Calculated properties

Ga5AlN4P2 (space group P3m1) / PBEsol (remark: doubtful: it includes the strain energy of another functional's geometry) / formation energy per atom: -0.36 eV per atom
cubic cesium thallium trichloride (space group Fm-3m) / PBEsol / formation energy per atom: -1.59 eV per atom